According to N12, Mg₄SeTe₃ (space group R3m, No. 160) (remark: doubtful: it includes the strain energy of another functional's geometry) has an E_form of -0.73 eV atom⁻¹. At the MS0 level, Li4Sr3SnGeN6 (space group Cm) shows an E_form of -0.59 eV atom⁻¹. According to AM05, Cs₂H₆Si (space group Fm3̄m, No. 225) has an E_form of -0.33 eV atom⁻¹. According to HSE06, Au₂SbSc (space group I4/mmm, No. 139) (remark: doubtful: it includes the strain energy of another functional's geometry) has an E_form of -0.54 eV atom⁻¹. According to PBEsol, AgLi₇O₄ (space group P4̄3m, No. 215) has an E_form of -1.56 eV atom⁻¹. At the SevenNet-l3i5 (machine-learned potential) level, O₂PtSc₂ (space group I4/mmm, No. 139) shows an E_form of -2.42 eV atom⁻¹. According to MACE-MPA-0 (machine-learned potential), Al₃Ni₆TaTi₂ (space group Immm, No. 71) has an E_form of -0.56 eV atom⁻¹. At the r²SCAN+SOC level, Al₂Ga₃N₄P (space group Imm2, No. 44) shows an E_form of -0.79 eV atom⁻¹. At the PBEsol+D3(BJ) level, P₄Si₃ (space group Fd3̄m, No. 227) shows an E_form of -0.07 eV atom⁻¹. In the lab, SiZr (FeB type, Pnma) shows a formation enthalpy of -0.802 eV/atom (298 K). At the optPBE-vdW level, SiZr (space group Pm3̄m, No. 221) shows an E_form of -0.30 eV atom⁻¹. According to HSE06, Ga₂PtRhTi₂ (space group P6̄m2, No. 187) has an E_form of -0.91 eV atom⁻¹. According to PET-OMAD-S (machine-learned potential), Al₃In₂IrSc₃ (space group P6̄2m, No. 189) has an E_form of -0.63 eV atom⁻¹. According to r2SCAN, As₂Ga₄InP₃ (space group Imm2, No. 44) has an E_form of -0.46 eV atom⁻¹. According to SevenNet-0 (machine-learned potential), BaAg2SnTe4 (space group I222) has an E_form of -0.60 eV atom⁻¹. According to r²SCAN+D4, LiSrCuF6 (space group P312) has an E_form of -2.91 eV atom⁻¹. According to PBEsol, Ca₂LaMg₃ (space group P4/mmm, No. 123) has an E_form of -0.08 eV atom⁻¹. According to LDA, Ta₂V₃W (space group R3̄m, No. 166) has an E_form of -0.12 eV atom⁻¹. According to LDA, KMg₄P₃ (space group P4/mmm, No. 123) has an E_form of -0.65 eV atom⁻¹. At the r²SCAN+rVV10 level, At₂HLu (space group P6₃/mmc, No. 194) (remark: doubtful: it includes the strain energy of another functional's geometry) shows an E_form of -1.25 eV atom⁻¹. At the OFR2 level, Pt4Pd (space group R-3m) shows an E_form of -0.02 eV atom⁻¹. According to HSE06, Br₂Cl₄CsHfRb (space group I4̄m2, No. 119) has an E_form of -2.07 eV atom⁻¹. At the PBEsol level, Cr5Al4Si (space group P4/mmm) shows an E_form of -0.01 eV atom⁻¹. At the AM05 level, Hf₂S₆Zr (space group Cm, No. 8) (remark: doubtful: it includes the strain energy of another functional's geometry) shows an E_form of -1.43 eV atom⁻¹. At the r2SCAN level, Al₂C₂Ta₃Zr (space group P3m1, No. 156) shows an E_form of -0.66 eV atom⁻¹. At the PBEsol level, LaO₂ (space group I4/mmm, No. 139) shows an E_form of -2.48 eV atom⁻¹. According to r2SCAN, CdGePSb (space group I2₁2₁2₁, No. 24) has an E_form of -0.04 eV atom⁻¹. At the HSE06+D3(BJ) level, V3Se2 (space group I4/mmm) shows an E_form of -0.64 eV atom⁻¹. According to PET-OMat-S (machine-learned potential), Al₂PtSrZn (space group I4mm, No. 107) has an E_form of -0.64 eV atom⁻¹. According to r²SCAN+SOC, AlCZr₂ MAX phase has an E_form of -0.78 eV atom⁻¹. According to MACE-MPA-0 (machine-learned potential), Pd₃Ti₂ (space group C2/m, No. 12) has an E_form of -0.58 eV atom⁻¹. At the RPA@r²SCAN level, CuAg2Pd (space group I4/mmm) shows an E_form of -0.04 eV atom⁻¹. According to optB88-vdW, Ca2CuNiIn4 (space group Amm2) (remark: doubtful: it includes the strain energy of another functional's geometry) has an E_form of -0.38 eV atom⁻¹.